Compound; Functional; Remark; dNN(Ni–Se), q = -2 [angstrom]; net Bader charge of Ni in the -2 charge state [e]
Ni_Mo defect in a free-standing 2H-MoSe2 monolayer; hybrid DFT (HSE06); such sites, shapes and spins missed their lab check; 2.30; 0.38